r²SCAN run on Rh₄CaB₄ in P4₂/n, no. 86 finished: absorption cross section per particle volume (C_abs/V) for a small sphere immersed in water, 400 to 700 nm = 13 μm²/μm³, absorption cross section per particle volume (C_abs/V) for a small sphere immersed in water, 700 to 1350 nm = 4.5 μm²/μm³
r²SCAN run on Cr₂TmSi₂ in I4/mmm, no. 139 finished: V_zz(Cr) = 2.44 ×10²¹ V/m², EFG asymmetry parameter η at the Cr site = 0.00, absolute value of the nuclear quadrupole coupling constant of chromium = 8.84 MHz, maximum chromium nuclear quadrupole resonance (NQR) frequency = 4.42 MHz, V_zz(Si) = 1.59 ×10²¹ V/m², EFG asymmetry parameter η at the Si site = 0.00
r²SCAN run on TiZrAsP in P6̄m2, no. 187 finished: absorption cross section per particle volume (C_abs/V) for a small sphere immersed in water, 400 to 700 nm = 14 μm²/μm³, absorption cross section per particle volume (C_abs/V) for a small sphere immersed in water, 700 to 1350 nm = 5.7 μm²/μm³
r²SCAN run on AgCuSr₂ in Amm2, no. 38 finished: average Bader volume per Sr atom = 23.7 Å^3, average Bader volume per Cu atom = 34.1 Å^3, average Bader volume per Ag atom = 38.5 Å^3
r2SCAN+rVV10 run on C₁₄H₁₇N₃O₂ in C2, no. 5 finished: formation energy per atom = -0.11 eV/atom
r²SCAN run on Rh₂CaTeO₆ in R3, no. 146 finished: VB1–VB2 splitting = 0.41 eV
r2SCAN+rVV10 run on C14H14CuN2O6 in P-1 finished: mean atomic volume = 9.8 Å³/atom
r²SCAN run on Pd6Ga2As in P-62m finished: absorptive part ε_2 of the interband dielectric function averaged from 800 to 2500 nm = 25
r2SCAN+U run on AgCrF4 in Pmna finished: E(VB) − E(VB−1) in the spin channel of the valence-band maximum = 0.00 eV
r²SCAN run on Ga₂Pd₄FeMn in P4/mmm, no. 123 finished: orbital-resolved DOS at E_F for Mn 3d (eV⁻¹ per Mn atom) = 0.19, orbital-resolved DOS at E_F for Fe 3d (eV⁻¹ per Fe atom) = 0.65, orbital-resolved DOS at E_F for Pd 4d (eV⁻¹ per Pd atom) = 0.26, orbital-resolved DOS at E_F for Ga 4s (eV⁻¹ per Ga atom) = 0.058, orbital-resolved DOS at E_F for Ga 4p (eV⁻¹ per Ga atom) = 0.43
r²SCAN run on Sc4CNS2 in P2/m finished: average net Bader charge per Sc atom = 1.76 e, average net Bader charge per C atom = -2.21 e, average net Bader charge per N atom = -1.95 e, average net Bader charge per S atom = -1.43 e
r2SCAN+rVV10 run on Rb6I2BrCl2 in C2/m finished: formation energy per atom = -1.77 eV/atom
r2SCAN shifted to the HSE06 gap run on C-type InP₃O₉ in Cc, no. 9 finished: direct optical absorption onset E_onset at 1 μm⁻¹ = 7.12 eV, calculated offset of the absorption onset above the band gap = 0.47 eV, direct optical absorption onset E_onset at 10 μm⁻¹ = 7.97 eV, direct absorption coefficient at 589 nm = 0.00 per μm, ideal solar cell efficiency for a 0.5 μm thick absorber with direct absorption only = 0.0 %
r²SCAN run on Al₄GaPt₃Y₂ in P4̄m2, no. 115 finished: CIE L* = 79, redness (a*) = 4, CIELAB b* = 10, C* (CIELAB color) = 11
r2SCAN+rVV10 run on CuSrTl₂Br₅ in Cmc2₁, no. 36 finished: Cu–Br nearest-neighbor distance = 2.41 Å, Sr–Br nearest-neighbor distance = 3.01 Å, Tl–Br nearest-neighbor distance = 3.24 Å
r2SCAN+rVV10 run on Pt₃K₂CsP₂ in R3̄m, no. 166 finished: absorption cross section per particle volume (C_abs/V) for a small sphere immersed in water, 400 to 700 nm = 24 μm²/μm³, absorption cross section per particle volume (C_abs/V) for a small sphere immersed in water, 700 to 1350 nm = 8.1 μm²/μm³
r2SCAN+rVV10 run on Ba2Pd2Bi3 in Cmcm finished: Bi 6p orbital occupancy per atom = 3.8, normalized first moment of the occupied Bi 6p projected density of states about E_F = -2.43 eV
r²SCAN run on SnBeTl₂F₆ in P1, no. 1 finished: Sn 5p orbital occupancy per atom = 0.9, Sn 5p-band center vs. VBM (occupied states) = -3.30 eV, F 2p orbital occupancy per atom = 5.6, F 2p-band center vs. VBM (occupied states) = -3.65 eV
r²SCAN run on Ti6GaC4 in Cmcm finished: CIE L* = 75, redness (a*) = 1, CIELAB b* = 0.00, C* (CIELAB color) = 1
r²SCAN run on Ga₃Cu₂Sr in P6/mmm, no. 191 finished: absolute value of the nuclear quadrupole coupling constant of copper = 3.72 MHz, maximum copper nuclear quadrupole resonance (NQR) frequency = 1.86 MHz, V_zz(Ga) = -4.87 ×10²¹ V/m², EFG asymmetry parameter η at the Ga site = 0.28, absolute value of the nuclear quadrupole coupling constant of gallium = 20.1 MHz, maximum gallium nuclear quadrupole resonance (NQR) frequency = 10.2 MHz
r²SCAN run on Cu₂RuSc in P4/mmm, no. 123 finished: bare plasma frequency ω_pl = 3.82 eV, √⟨v_F²⟩ = 3.92 ×10⁵ m/s, λ × ρ_0 = 14.2 ×10⁻¹⁶ Ω m², ħω_p,min = 3.80 eV, max. plasma freq. = 3.86 eV, resistivity–mean free path product along the best axis = 14.1 ×10⁻¹⁶ Ω m²
r2SCAN+U+rVV10 run on V2IBr5 in P1 finished: average Bader volume per V atom = 10.3 Å^3, average Bader volume per I atom = 42.7 Å^3, average Bader volume per Br atom = 35.0 Å^3
r²SCAN run on NaH₃Se₂O₆ in P2₁/c, no. 14 finished: C11 = 48.7 GPa, C12 = 15.3 GPa, C13 = 11.5 GPa, C22 = 22.4 GPa, C23 = 16.1 GPa, C33 = 54.6 GPa
r²SCAN run on Mg₅Sc₄Y in P4/mmm, no. 123 finished: Y magnetic moment = 0.04 μB
r²SCAN run on Pd7ZnSb2 in I4/mmm finished: absorption cross section per particle volume (C_abs/V) for a small sphere immersed in water, 400 to 700 nm = 18 μm²/μm³, absorption cross section per particle volume (C_abs/V) for a small sphere immersed in water, 700 to 1350 nm = 5.0 μm²/μm³
r2SCAN+rVV10 run on C₈H₆ClNO₄ in P1̄, no. 2 finished: formation energy per atom = -0.26 eV/atom
r2SCAN+U+rVV10 run on Tl₂FeSe₂O₆ in C2/m, no. 12 finished: Se–O nearest-neighbor distance = 1.68 Å, Fe–O nearest-neighbor distance = 2.15 Å, Tl–O nearest-neighbor distance = 2.60 Å
r²SCAN run on AlCrV in I4mm, no. 107 finished: shear modulus = 103 GPa, Young's modulus = 241 GPa, Poisson's coefficient ν = 0.17, volumetric mass density = 5.14 g/cm³, bulk modulus under hydrostatic loading = 120 GPa, universal anisotropy = 0.23
r²SCAN run on Ga₂Sc₆C in P4/mmm, no. 123 finished: mean atomic volume = 19.4 Å³/atom
HSE06 run on InFeCsCl₆ in C2, no. 5 finished: calculated smallest direct gap = 3.55 eV
r²SCAN run on GaPd₂Y₆ in Immm, no. 71 finished: nearest-neighbour Pd–Pd distance = 2.74 Å, Y–Pd nearest-neighbor distance = 2.76 Å, Y–Ga nearest-neighbor distance = 3.06 Å
r2SCAN+rVV10 shifted to the HSE06 gap run on C10H15As5Cu2FeI2 in P-1 finished: calculated offset of the absorption onset above the band gap = 0.13 eV, direct optical absorption onset E_onset at 10 μm⁻¹ = 2.92 eV, direct absorption coefficient at 589 nm = 0.00 per μm, ideal solar cell efficiency for a 0.5 μm thick absorber with direct absorption only = 8.9 %